1. TaS₂ (tantalum disulfide), two-dimensional crystal: MS2 (remark: doubtful: the cell's symmetry or starting geometry may have kept it from a lower structure) work function 6.1 eV
2. Cs2IrClBr5 (I4mm): DFT-r2SCAN density of states within about 0.4 eV of the Fermi level 0.578 states/eV per atom, spin polarisation near the Fermi level -53.04 %, largest spin moment on one atom 0.559 μB